rev-vdW-DF2//r²SCAN+rVV10 gives SiH2Cl2 adsorbed on OH-terminated amorphous InGaZnO4 (6.9 OH nm⁻²) (coverage 0.86 per nm², reacted: split into SiH2Cl (on O) and Cl (on Ga), 1 Si-Cl bond opened) (remark: not checked against measurements; one small patch, and a learned potential made the glass; the surface is metastable, as it has a lower form; other products may be lower) a ΔE_ads, reactive, from the gas phase (exothermic < 0) of -2.01 eV.
r2SCAN gives a Zn atom (bonded to 4 O; 3.25 Å from the defect) at an O vacancy (charge 0; the missing O was bonded to 1 In and 3 Zn; nearest metals Zn at 1.6 Å, Zn at 1.8 Å, In at 1.9 Å, Zn at 3.1 Å and Zn at 3.2 Å) in amorphous indium zinc oxide with an atomic In:Zn ratio of 1:3 (remark: not checked against measurements; a learned potential made the glass; it may ionize in a larger cell; with the core hole its sign may differ) an initial-state contribution to the Zn 1s binding energy shift from the average over Zn atoms in the defect-free film of 0.07 eV and an initial-state chemical shift of the Zn 1s XPS binding energy from the same atom's defect-free value of -0.05 eV.
r²SCAN-D4//PBE0-D3(BJ) predicts that the gas-phase reaction W(CO)3 → W(CO)2 + CO (remark: this method missed its lab check) has a bond dissociation enthalpy at 298 K of 290.9 kJ mol⁻¹.
HISS gives interstitial oxygen near the interface between amorphous HfO2 and the underlying amorphous SiO2 (host a-HfO2, depth from interface 2: 0.3 Å, bonded neighbors: 2 O at q = +2, 1 Hf and 1 Si at q = -2, Fermi level: VBM of a-HfO2, reservoir: O2 molecules) (remark: one site in one model; the defect moves or rebonds away from this site; not checked against measurements) an E_f (q = -1) of 3.91 eV.